Calculated properties

Compound, System, Method, Remark, s-orbital spin population in the atom's PAW sphere [electrons], p-orbital spin population in the atom's PAW sphere [electrons]
amorphous InGaZnO4 of low density (4.75 g/cm³), "O atom (neighbours Zn at 1.88 Å (which has 3 O), Zn at 1.95 Å (4 O), In at 2.10 Å (3 O); 4.09 Å from the defect) at an O vacancy holding one H (charge 0; as H on metal; the missing O was bonded to 2 In and 1 Zn; nearest metals In at 2.1 Å, Zn at 2.2 Å, In at 2.4 Å, Ga at 3.1 Å and Ga at 3.8 Å)", LAK on r2SCAN geometries, a learned potential made the glass; it may ionize in a larger cell; this form is never the stable one in HSE06, 0.011, 0.077